| compound | symmetry | functional | refractive index at long wavelengths | electronic permittivity | refractive index at 589 nm | onset of direct absorption at 1 per μm [eV] | computed onset above band gap [eV] | onset of direct absorption at 10 per μm [eV] |
|---|---|---|---|---|---|---|---|---|
| half-Heusler LuNiBi | F-43m | r2SCAN shifted to the HSE06 gap + spin-orbit coupling | 4.40 | 19.4 | 4.58 | 0.77 | 0.63 | 1.20 |